First-principles data

According to PBEsol, La4GeP (space group P4/mmm) has a heat of formation of -0.77 eV atom⁻¹.

At the AM05 level, BaIrNiAs2 (space group I-4m2) shows a heat of formation of -0.61 eV atom⁻¹.

According to PET-OMAD-S (machine-learned potential), MgZnSi (space group P-62m) has a heat of formation of -0.01 eV atom⁻¹.

At the r²SCAN level, Ta4CP (space group C2/m) shows a heat of formation of -0.47 eV atom⁻¹.

At the SCAN level, SrIr3Ga2 (space group P6/mmm) shows a heat of formation of -0.53 eV atom⁻¹.

According to HSE06, CdHgZn4S4Se2 (space group Cm) has a heat of formation of -0.79 eV atom⁻¹.

At the PBEsol level, Sn2BO3Br (space group P321) shows a heat of formation of -1.68 eV atom⁻¹.

According to vdW-DF3-opt2, Hg3ZnSeTe3 (space group Cm) (remark: doubtful: it includes the strain energy of another functional's geometry) has a heat of formation of -0.15 eV atom⁻¹.

At the PBEsol level, InTaO4 (space group C2/m) shows a heat of formation of -2.37 eV atom⁻¹.

According to r2SCAN+D3(BJ)-ATM, Ag2ScGaSe2Te2 (space group C2) has a heat of formation of -0.67 eV atom⁻¹.

According to PBEsol, YZn3As3 (space group P63/mmc) has a heat of formation of -0.52 eV atom⁻¹.

At the r2SCAN+SOC level, SrLiBi (space group P-6m2) shows a heat of formation of -0.88 eV atom⁻¹.

According to r2SCAN-L, Rb2NaLiSe2 (space group P-4m2) has a heat of formation of -1.27 eV atom⁻¹.

According to AM05, Sc2MnNiAu8 (space group I4/mmm) (remark: doubtful: it includes the strain energy of another functional's geometry) has a heat of formation of -0.34 eV atom⁻¹.

At the LDA level, Ti3InAl2 (space group P4/mmm) shows a heat of formation of -0.37 eV atom⁻¹.

At the r²SCAN level, Cd3HgSe4 (space group P-43m) shows a heat of formation of -0.62 eV atom⁻¹.